crystal  case  method  remark  mean length of the bonds involved in the stretch [angstrom]  Cartesian harmonic force constant k coupling the two atoms along their bond [eV/Å²]  participation of the named motion in the band [%]
amorphous SiO2 with 4.1 OH/nm²  band of the Si-O stretch of OH bonded to Si (mixed with the bend of OH bonded to Si; the higher in wavenumber of 2 such; one mode per cell) at the reacting site before the step O-SiHCl2* + H2O → O-SiHCl(OH)* + HCl (earlier: SiHCl3 binds at O-H and loses Cl as HCl), 1.5 nm² cell  r2SCAN+rVV10  one small patch, and a learned potential made the glass  1.592  32.7  46